crystal	symmetry	case	theory	remark	E_form [eV]
Ca2MgPAs	Cmc2_1	neutral As vacancy defect (Vac_As), supercell size: 30 atoms, reference: pure elements	PBEsol+D3	doubtful: it includes the strain energy of another functional's geometry	4.0